Simulation summary

When BaIr2Zn2 (I4/mmm) is calculated with r²SCAN, the density of states at the Fermi energy including spin-orbit interaction is 0.17 per eV per atom.
We ran r²SCAN on Ce2PoO2 (I4/mmm) and found that its Nv at 300 K is 1.2e+20 cm^-3, its spacing between the uppermost valence band and the next one of like spin is 0.19 eV and its energy distance to the opposite-spin VBM is 1.10 eV.
When YTeO3(NO3) (Cmce) is calculated with r2SCAN+rVV10, the hole density-of-states effective mass is 3.5 m_0, the Nv at 300 K is 1.7e+20 cm^-3 and the energy separation between the two highest valence bands is 0.04 eV.
We ran r2SCAN+U on Ag3Fe(AsO4)2 (C2/m) and found that its hole effective mass at 2° from the normal to the ab plane is 2.2 m_0, its hole effective mass along b is 13 m_0 and its mh* (2° from a) is 16 m_0.